DFT results

CsO (space group Immm), at 2 GPa | GLLB-SC | computed E_gap: 4.69 eV